We ran r2SCAN on Fe replacing Ni (Fe$_\text{Ni}$) (next to 4 In and 8 Ni) in Ni$_6$InSb (P4/mmm) (on 1 of 24 sublattice sites) and found that its unit-cell edge length a is 3.710 Å, its c-axis lattice parameter is 7.342 Å, its mean dopant-site bond length (CN = 12) is 2.635 Å and its ΔV/V (per-atom volumes) is 0.647 %.
We ran r2SCAN on a neutral Ga vacancy (site 1 of 3) in La2Rh3AuGa4 (P-4m2) (30-atom cell) and found that its density of states within about 0.4 eV of the Fermi energy is 0.610 states/eV per atom.
We ran PBEsol on Na$_5$HCl$_4$ (I4/mmm) and found that its effective mass of electrons is 0.41 mₑ.
When a neutral Hf vacancy defect (Vac$_\text{Hf}$) in Hf$_2$ZrTiN$_2$ (Amm2) (24-atom supercell, elemental reference states) is calculated with PBEsol, the formation energy E$_f$ is 4.0 eV.
We ran r2SCAN on C replacing N (C$_\text{N}$) (site 5 of 7) in Hf$_4$Ti$_3$N$_7$ (R3m) (x_C = 14.3%) (remark: doubtful) and found that its c-axis lattice parameter is 53.20 Å.
We ran HSEsol on InCu$_3$O$_2$ (Cmce) and found that its calculated E$_{gap}$ is 0.0 eV.
We ran r2SCAN on a neutral O vacancy defect (Vac$_\text{O}$) (site 1 of 3) in weberite strontium pyroantimonate (periodic cell with 44 atoms) and found that its calculated maximum gap around the Fermi energy is 1.246 eV and its calculated energy of the lowest unoccupied state relative to the highest occupied state is 1.246 eV. Experimentally, undoped Sr2Sb2O7 (weberite, Imma) has a band gap of 4.0 eV.
We ran LDA on a (010)-oriented surface of silver gallium telluride (P2$_1$/c) (8.2 Å thick film) and found that its ionisation energy is 5.3 eV.
When Si$_4$CGe$_3$ (P3m1) is calculated with r2SCAN, the unit-cell edge length a is 3.710 Å, the c-axis lattice parameter is 12.39 Å, the volumetric mass density is 3.848 g/cm3, the mean distance to the closest neighbouring atom is 2.218 Å and the minimum distance between any two atoms is 1.929 Å.
When Cu$_4$MnSe$_4$ (I-42m) is calculated with PBEsol, the polycrystalline transverse sound velocity is 2.094 km/s and the Debye temperature from elastic constants is 264.1 K.
We ran N12-SX on a (10-11)-oriented surface of Sr$_4$Te$_3$ (R-3m) (11.9 Å thick film) and found that its calculated E$_{gap}$ is 0.0 eV.
When KRbSn2SO2 (C2/m) is calculated with SCAN, the calculated E$_{gap}$ is 0.8 eV.
When N replacing C (N$_\text{C}$) (site 2 of 8) in WSi$_7$C$_8$ (Pm) (on 1 of 16 sublattice sites) is calculated with OFR2 (remark: doubtful: it includes the strain energy of another functional's geometry), the ΔE$_{sub}$ is -0.5 eV.
When a neutral Ge-on-In antisite in Ge2BiInTe5 (P3m1) (36-atom cell, from the pure elements) is calculated with LDA, the formation energy E$_f$ is 0.4 eV.
We ran MACE-MPA-0 (machine-learned potential) on a neutral Pt vacancy defect (Vac$_\text{Pt}$) in PuPt$_2$ (Fd-3m) (Pt-rich case, periodic cell with 24 atoms) and found that its formation energy E$_f$ is 2.1 eV.
We ran PET-OMat-S (machine-learned potential) on BaMg2As2 (I4/mmm) and found that its atomic volume is 26 Å3/atom.
We ran OFR2 on PtSi$_2$ (Pnnm) and found that its density of states within about 0.4 eV of the Fermi energy is 0.327 states/eV per atom.
When Ca$_5$Pd$_4$Ag (P4/mmm) is calculated with r2SCAN+D3(BJ)-ATM, the density of states within about 0.2 eV of the Fermi energy is 0.316 states/eV per atom.
When a (100)-oriented film of Pt$_2$ZnGa$_2$ (around 14 Å in thickness, indices relative to the ordered structure's axes, outermost Ga exchanged for In) is calculated with PBEsol, the E$_{vac}$ − E$_F$ is 4.7 eV.
We ran HSE06 on Se substituting for I in Rb2N3I (P4/mbm) (1 in 8) and found that its calculated maximum gap around the Fermi energy is 2.944 eV, its calculated energy of the lowest unoccupied state relative to the highest occupied state is 1.598 eV and its total magnetic moment per cell is 1 Bohr magnetons.
We ran MS0 on Ta$_2$Nb$_4$C$_3$ (Cm) and found that its density of states within about 0.4 eV of the Fermi energy is 0.385 states/eV per atom.
When a sheet of NbWS3Se is calculated with LDA (remark: doubtful), the E$_{vac}$ − E$_F$ is 6.1 eV.
When Ti$_{12}$ZnSn$_3$ (Im-3m) is calculated with HSE06, the calculated E$_{gap}$ is 0.0 eV.
We ran TM on CaZnO$_2$ (Pnma) (remark: doubtful: it includes the strain energy of another functional's geometry) and found that its ΔH$_f$ is -2.2 eV/atom.
When S replacing P (S$_\text{P}$) in trinickel phosphide (P1) (on 1 of 8 sublattice sites) is calculated with r2SCAN+rVV10 (remark: doubtful: the average over energy may be far from the value at the Fermi level itself, and can even change the other way), the density of states within about 0.4 eV of the Fermi energy is 0.623 states/eV per atom.
We ran r2SCAN+SOC on W replacing Nb (W$_\text{Nb}$) in NbPt$_6$In (P4/mmm) (on 1 of 4 sublattice sites) and found that its density of states within about 0.4 eV of the Fermi energy is 0.458 states/eV per atom.
When a two-dimensional crystal of dehydroxylated pyrophyllite (Al$_2$Si$_4$O$_{11}$) (1 ML) is calculated with r2SCAN+D3(BJ), the cleavage energy E$_{cl}$ is 0.3 J/m².
When PtPd9Sn2 (P4/mmm) is calculated with r2SCAN+SOC, the density of states within about 0.4 eV of the Fermi energy is 0.800 states/eV per atom.
When Y$_3$Ru$_2$Al$_9$ (Immm) is calculated with r2SCAN, the unit-cell edge length a is 4.306 Å, the b is 9.549 Å and the c-axis lattice parameter is 12.42 Å.
We ran r2SCAN on Se replacing Pb (Se$_\text{Pb}$) in galena (lead sulfide) (Fm-3m) (on 1 of 16 sublattice sites) and found that its total magnetic moment per cell is 2 Bohr magnetons and its maximum atom-resolved spin moment is 0.648 Bohr magnetons.
We ran PET-OMAD-S (machine-learned potential) on a (110)-oriented surface of BaCaCdAsBi (Cmc2$_1$) (8.9 Å thick film) and found that its E$_{surf}$ is 0.6 J/m².
When Be replacing Ge (Be$_\text{Ge}$) in copper germanium sulfide (Imm2) (on 1 of 5 sublattice sites) is calculated with r2SCAN, the unit-cell edge length a is 3.644 Å, the b is 11.06 Å, the c-axis lattice parameter is 5.323 Å, the mean dopant-site bond length (CN = 4) is 2.138 Å and the ΔV/V (per-atom volumes) is -2.346 %.